Simulation summary

Compound & Case & Functional & Remark & Harmonic vibrational frequency [1/cm] \\
\hline
alpha-cristobalite SiO₂ (101) surface carrying 4.9 × 10¹⁴ single silanols/cm² & band of the O-H stretch of hydrogen-bonded OH bonded to Si (one mode per cell) at the reacting site after the step O-HfBr3* + H2S → O-HfBr2(SH)* + HBr (earlier: HfBr4 binds at O-H and loses Br as HBr), lateral cell size 1.6 nm² & HSE06-D3(BJ) & such values missed their lab check in r2SCAN+rVV10; the product may have lower forms & 3500 \\